SrLaAgSe2S (Cmcm), iron-on-lanthanum substitution | hybrid DFT (HSE06) | (1+/0) thermodynamic transition level above the valence band edge 0.15 eV | (1+/0) thermodynamic transition level below the conduction band edge 2.16 eV | (0/1-) thermodynamic transition level above the valence band edge 0.77 eV | (0/1-) thermodynamic transition level below the conduction band edge 1.54 eV
LaInO3 (11-20) (P63cm), terminated by InO2 over La2O2, from the bulk band edges | hybrid DFT (HSE06) | ionization potential (IP) 6.52 eV